First-principles data

Crystal; System; Theory; Remark; Calculated Eg(doped) − Eg(undoped), taken between host-like band edges [eV]
F-43m phase of SiGe with Sn-for-Ge substitution at 6.25% of the Ge positions (doping level 1.5×10²¹ cm⁻³); chemically ordered alloy, periodic neutral impurities, r2SCAN lattice of the undoped host, spin-orbit coupling neglected; HSE06 on r2SCAN geometries; this method missed its lab check; -0.041
F-43m 3C-SiC with 0.926% B occupancy of the Si site (4.5×10²⁰ cm⁻³); periodically doped with neutral impurities, r2SCAN cell parameters from before doping, excluding SOC; r2SCAN; the same calculation in HSE06 missed its lab check; -0.031
C2/m β-Ga₂O₃ with 8.33% Lu-for-Ga substitution (3.2×10²¹ dopants per cm³); neutral dopants periodically arranged on sites with 6-fold oxygen coordination, undoped lattice constants from r2SCAN, SOC omitted; TASK on r2SCAN geometries; the same calculation in HSE06 missed its lab check; 0.304
SiGe:In (F-43m, N_In = 8.7×10²⁰ cm⁻³, 3.7% of Ge sites); chemically ordered alloy, periodic neutral impurities, r2SCAN lattice of the undoped host, spin-orbit coupling neglected; TASK on r2SCAN geometries; the same calculation in HSE06 missed its lab check; -0.180
SiGe:Sn (F-43m, N_Sn = 3.7×10²⁰ cm⁻³, 1.56% of Ge sites); chemically ordered alloy, periodic neutral impurities, r2SCAN lattice of the undoped host, spin-orbit coupling neglected; TASK on r2SCAN geometries; the same calculation in HSE06 missed its lab check; -0.015
InAs (F-43m) with Zn on 3.7% of the In sites (6.6×10²⁰ cm⁻³); periodic array of neutral dopants, at the undoped r2SCAN+rVV10 lattice, no spin-orbit coupling; TASK on r2SCAN geometries; the same calculation in HSE06 missed its lab check; 0.002
C2/m β-Ga₂O₃ with 4.17% Nb-for-Ga substitution (1.6×10²¹ dopants per cm³); periodic neutral impurity centers of C1h symmetry, 6 O in the first coordination shell, pristine r2SCAN lattice vectors, non-SOC calculation; TASK on r2SCAN geometries; "the same calculation in HSE06 missed its lab check; dopant states pin the Fermi level, so the carrier count is an estimate"; 0.156
F-43m phase of SiGe with P-for-Ge substitution at 6.25% of the Ge positions (doping level 1.5×10²¹ cm⁻³); chemically ordered alloy, periodic neutral impurities, r2SCAN lattice of the undoped host, spin-orbit coupling neglected; r2SCAN; the same calculation in HSE06 missed its lab check; 0.006
In2O3 (Ia-3) with Zr on 6.25% of the In sites (1.9×10²¹ cm⁻³); periodic array of neutral dopants, site beside 6 O, at the undoped r2SCAN lattice, site symmetry 2, no spin-orbit coupling; r2SCAN; "the same calculation in HSE06 missed its lab check; another form is close in energy, and other methods may prefer it"; 0.216
heavily tin-doped 4H-SiC (P6_3mc) with 1.56% silicon-site substitution (7.6×10²⁰ cm⁻³); ordered neutral h-site dopants, 4 C neighbors, undoped-host lattice (r2SCAN), site sym. 3m, w/o SOC; HSE06 on r2SCAN geometries; "this method missed its lab check; another form is close in energy, and other methods may prefer it"; -0.004
SiGe:In (F-43m, N_In = 2.2×10²⁰ cm⁻³, 0.926% of Si sites); chemically ordered alloy, periodic neutral impurities, r2SCAN lattice of the undoped host, spin-orbit coupling neglected; r2SCAN; the same calculation in HSE06 missed its lab check; -0.047
InAs:Zn (F-43m, N_Zn = 5.6×10²⁰ cm⁻³, 3.12% of In sites); periodically arranged neutral impurities, cell dimensions from r2SCAN+rVV10 for the undoped crystal, no spin-orbit interaction; r2SCAN; the same calculation in HSE06 missed its lab check; 0.005
hexagonal ZnO (P63mc) in which Zr substitutes for 1.39% of the Zn (dopant concentration 5.9×10²⁰ cm⁻³); periodically doped with neutral impurities, r2SCAN cell parameters from before doping, excluding SOC; TASK on r2SCAN geometries; the same calculation in HSE06 missed its lab check; -0.057
P-4m2 Si₃Ge with 2.5×10²⁰ As atoms/cm³ occupying 0.694% of the Si positions; ordered alloy, periodic array of neutral dopants, site beside 2 Si and 2 Ge, at the undoped r2SCAN lattice, site symmetry mm2, no spin-orbit coupling; r2SCAN; "the same calculation in HSE06 missed its lab check; another form is close in energy, and other methods may prefer it"; -0.007
3C-SiC (F-43m) with Sn on 3.12% of the Si sites (1.5×10²¹ cm⁻³); periodic array of neutral dopants, at the undoped r2SCAN lattice, no spin-orbit coupling; LAK on r2SCAN geometries; the same calculation in HSE06 missed its lab check; -0.025
tetragonal SnO₂ (P42/mnm) with 6.25% of the Sn atoms replaced by W (1.7×10²¹ cm⁻³); periodically doped with neutral impurities, r2SCAN cell parameters from before doping, excluding SOC; TASK on r2SCAN geometries; "the same calculation in HSE06 missed its lab check; dopant states pin the Fermi level, so the carrier count is an estimate"; 0.176
H-doped InGaZnO₄ (R3m, 2.78% of O sites substituted, 1.4×10²¹ cm⁻³); crystal with Ga and Zn in separate layers, periodic array of neutral dopants, site beside 1 Ga and 3 Zn, at the undoped r2SCAN lattice, site symmetry m, no spin-orbit coupling; HSE06 on r2SCAN geometries; this method missed its lab check; 0.146
tetragonal SnO₂ (P42/mnm) with 2.08% of the O atoms replaced by H (1.1×10²¹ cm⁻³); periodically doped with neutral impurities, r2SCAN cell parameters from before doping, excluding SOC; TASK on r2SCAN geometries; the same calculation in HSE06 missed its lab check; 0.222
ZnO (space group P63mc) doped with 1.2×10²¹ cm⁻³ S (2.78% of the O sublattice); periodically doped with neutral impurities, r2SCAN cell parameters from before doping, excluding SOC; LAK on r2SCAN geometries; the same calculation in HSE06 missed its lab check; 0.017
germanium (space group Fd-3m) substitutionally doped with bismuth to 3.4×10²⁰ atoms/cm³ (0.781 atomic percent); neutral dopants in a periodic supercell, undoped r2SCAN lattice parameters, without SOC, CBM taken at L; r2SCAN; "the same calculation in HSE06 missed its lab check; the band edge that is followed isn't the host's outermost in this method"; -0.024
heavily aluminum-doped 4H-SiC (P6_3mc) with 1.56% carbon-site substitution (7.6×10²⁰ cm⁻³); ordered neutral h-site dopants, 4 Si neighbors, undoped-host lattice (r2SCAN), site sym. 3m, w/o SOC; TASK on r2SCAN geometries; "not checked against measurements; another form is close in energy, and other methods may prefer it"; 0.108
2H-MoS₂:As (P63/mmc, 6.25% S-site substitution, [As] = 2.3×10²¹ cm⁻³); non-SOC calculation, bulk layered phase, ordered array of charge-neutral dopants, undoped lattice constants from r2SCAN+rVV10; LAK on r2SCAN+rVV10 geometries; the same calculation in HSE06 missed its lab check; -0.195
P-4m2 Si₃Ge with 3.8×10²⁰ B atoms/cm³ occupying 3.12% of the Ge positions; chemically ordered alloy, periodic neutral impurities, r2SCAN lattice of the undoped host, spin-orbit coupling neglected; TASK on r2SCAN geometries; the same calculation in HSE06 missed its lab check; 0.003
P-4m2 Si₃Ge doped with 1.5×10²¹ cm⁻³ Al (12.5% of the Ge sites); chemically ordered alloy, periodic neutral impurities, r2SCAN lattice of the undoped host, spin-orbit coupling neglected; LAK on r2SCAN geometries; the same calculation in HSE06 missed its lab check; -0.055